- PaI3Cl (C2/m): r²SCAN+rVV10 shifted to the HSE06 gap static index of refraction (electronic only) 1.94, electronic part of the relative permittivity (ε_el) 3.78, refractive index at 589 nm 2.00, birefringence in the long-wavelength limit 0.223, birefringence value (Δn) at λ = 589 nm 0.255, Abbe number 23
- Co3Si (Pnma): r2SCAN meta-GGA partial DOS of Co 3d states at E_F per eV and Co atom 0.71, partial DOS of Si 3p states at E_F per eV and Si atom 0.085
- AuSn3Te2 (I4/mmm): r²SCAN+rVV10 mean Bader atomic volume of gold 28.6 Å³, mean Bader atomic volume of tin 23.8 Å³, mean Bader atomic volume of tellurium 33.9 Å³
- Mg2Pt2Ga (C2/c): r2SCAN meta-GGA V/N 17.5 Å3/atom
- CsAgIrF6 (C2): r²SCAN shifted to the HSE06 gap theoretical offset of the absorption onset above the band gap 0.02 eV, E_onset (direct absorption, α = 10/μm) 2.23 eV, direct absorption coefficient at 589 nm 0.00 per μm, ideal PCE at 0.5 μm absorber thickness (direct transitions only) 8.2 %
- YMn₆Ga₆ (Imm2, no. 44): r2SCAN meta-GGA shortest Mn–Mn distance 2.54 angstrom, nearest-neighbour Mn–Ga distance 2.61 angstrom, shortest Ga–Ga distance 2.65 angstrom, nearest-neighbour Y–Ga distance 2.96 angstrom
- AgMgIn4Se8 (R3m): r²SCAN+rVV10 V/N 25.6 Å3/atom
- FrAlSe₂ (C2/c, no. 15): r²SCAN+SOC SOC-induced valence-band spin splitting 0.00 meV, k-linear spin-splitting coefficient of the valence band 0.00 eV Å, conduction band spin-splitting energy 0.00 meV, spin-splitting strength α in the conduction band 0.00 eV Å